Simulation summary

compound & case & method & remark & result \\
\hline
HCHO* → HCO* + H* on Mo(110) precovered with 8.9 Cl/nm² & supercell area of 1.12 nm² & rev-vdW-DF2 & this method missed its lab check on clean surfaces' barriers; the layer rearranges into a higher form than its reference, and a lower one may exist & activation energy from the adsorbed reactant 0.59 eV; reverse barrier referenced to the products adsorbed separately 0.75 eV; transition-state destabilisation relative to the clean surface, both energies referenced to the gas (positive = less stable) 1.89 eV \\
CHCCHCCHO(ads) → CHCCHCCH(ads) + O(ads) on the Rh(100) surface & - & rev-vdW-DF2 & this method missed its lab check & activation energy from the adsorbed reactant 1.11 eV \\
dissociation of adsorbed H2O into OH* and H* on Ru(0001) bearing 1.3 2,3-dimethyl-1,3-butadiene per nm² & 1.59 nm² cell, dmbd: 2,3-dimethylbutadiene & rev-vdW-DF2 & this method missed its lab check on clean surfaces' barriers & activation energy from the adsorbed reactant 0.67 eV; reverse barrier referenced to the products adsorbed separately 1.13 eV \\
the reaction OCHCH2CO* → OCCH2CO* + H* on Ir(100) & - & rev-vdW-DF2 & this method missed its lab check & activation energy from the adsorbed reactant 0.33 eV \\
decomposition of adsorbed CCN to adsorbed CN and adsorbed atomic carbon on the Pt(111) surface & - & rev-vdW-DF2 & this method missed its lab check & activation energy from the adsorbed reactant 1.40 eV \\
reaction Co(tmeda)Cl2* → Co(CH3N(CH2)CH2CH2N(CH3)CH3)Cl2* + H* on Si-terminated CoSi2(111) precovered with 2.7 N(CH3)2 per nm² & 1.49 nm² cell, tmeda: tetramethylethylenediamine & r2SCAN+rVV10//rev-vdW-DF2 & the same calculation in rev-vdW-DF2 missed its lab check on clean surfaces' barriers; a bond is so stretched that an adsorbate may be little more than its pieces; includes a transfer of charge that depends on the cell, and is probably overstated; further bonds break past the saddle & activation energy from the adsorbed reactant 1.97 eV \\
CH3N(CH3)CH2C(CH3)O* → CH3N(CH3)CHC(CH3)O* + H* on η2-CuAl(001) (Al/Cu-terminated, axis convention b < c < a) & - & optB88-vdW//rev-vdW-DF2 & the same calculation in rev-vdW-DF2 missed its lab check; a much lower path may exist & activation energy from the adsorbed reactant 1.37 eV; apparent activation energy relative to the gas-phase reactant -1.64 eV \\
H loss from SiH2I2* to give SiHI2* and H* on the Si-terminated (112) facet of tetragonal-phase MoSi2 already carrying 14.5 F adatoms per nm² & supercell area of 1.24 nm² & optB88-vdW//rev-vdW-DF2 & the same calculation in rev-vdW-DF2 missed its lab check on clean surfaces' barriers; the surface itself rearranges; an adsorbed state may be short-lived; the layer has a lower arrangement that the search missed; the layer rearranges into a higher form than its reference, and a lower one may exist; may include a further rebuilding of the surface & activation energy from the adsorbed reactant 1.31 eV \\
reaction Al(N(CH3)2)3* → Al(N(CH3)2)2* + N(CH3)2* on Al-terminated θ-CuAl2(001) precovered with 3.3 (Cp) per nm² & supercell area of 1.83 nm² & rev-vdW-DF2 & this method missed its lab check on clean surfaces' barriers; the surface itself rearranges; the layer rearranges into a higher form than its reference, and a lower one may exist; the search may have missed a lower arrangement of the layer & activation energy from the adsorbed reactant 1.62 eV; apparent activation energy relative to the gas-phase reactant 0.72 eV \\